First-principles data

Compound  Symmetry  Functional  E_form [eV per atom]
Li₆NBr₃  Fm3̄m  r²SCAN+rVV10  -1.18